Calculated properties

crystal  symmetry  case  measured  method  remark  result
diyttrium carbide electride  R-3m  neutral C monovacancy (V(C)), C-rich limit, 36-atom supercell  -  MACE-MPA-0 (machine-learned potential)  -  E_f 1.24 eV
galena (lead sulfide)  Fm-3m  -  band gap = 0.41 eV (direct)  rev-vdW-DF2  -  theoretical E_gap 0.39 eV
VRuRhZn  F-43m  -  -  r2SCAN  -  heat of formation -0.45 eV/atom
Sn5TeSe5  P-1  substitutional As on the Se site (As(Se)) (site 1 of 3), 1-in-15 replacement  -  HSE06  -  energy of substitution 0.90 eV
CsRb2MgBr5  Immm  (100) facet, 5.2 Å thick layer  -  EV93  -  theoretical E_gap 3.43 eV
CaCuAl  -  (100)-oriented slab, ≈14-Å-thick layer with the outermost Cu substituted by Ag, indices in the ordered crystal's lattice basis  -  LDA  -  work function Φ 3.69 eV
CoNi2Ga3  P4/mmm  (110) surface, 8.0 Å film  -  r²SCAN+rVV10  doubtful: it includes the strain energy of another functional's geometry  surface energy γ 1.68 J m-2
Sc5Fe2Cu  Fmmm  substitutional Au on the Cu site (Au(Cu)), 1-in-4 replacement  -  r²SCAN+rVV10+SOC  -  average DOS within approximately ±0.4 eV of the Fermi level 1.057 states/eV per atom
Pb5SnS4Se2  P-3m1  (10-10) facet, 10.9 Å thick layer  -  r2SCAN  -  EA 3.90 eV
CaZn7O8  P3m1  substitutional Li on the Zn site (Li(Zn)) (site 1 of 3), 14.3% Li substitution  -  r2SCAN  doubtful  total magnetic moment per cell 0.409 μB; max. atomic spin moment m_s 0.053 μB
LaPt4  I4/mmm  -  -  HSE06  -  average DOS within approximately ±0.4 eV of the Fermi level 0.788 states/eV per atom; second-order elastic constant C11 217.6 GPa; second-order elastic constant C12 154.6 GPa; second-order elastic constant C13 122.4 GPa; second-order elastic constant C33 198.3 GPa; second-order elastic constant C44 23.83 GPa
ordered In0.25Al0.75P  Cm  (010) facet, 3.9 Å thick layer  -  LDA  -  E_vac − E_VBM 6.03 eV
BaCuZn2  R-3m  -  -  PBEsol  without LO-TO splitting  highest Γ-point phonon frequency 200 cm-1
HfAgGe2  P4/nmm  (100) surface, 5.8 Å film  -  HSE06  -  theoretical E_gap 0.00 eV
Ca3Pd2Au  P4/mmm  -  -  r2SCAN  -  cell parameter a 3.533 Å; c-axis lattice parameter 10.66 Å; volumetric mass density 6.617 g cm⁻³; mean nearest-neighbor separation 3.051 Å; smallest interatomic separation 3.037 Å
Pb5HgTe6  C2/m  (010) facet, 6.8 Å thick layer  -  HSE06  -  E_vac − E_VBM 4.50 eV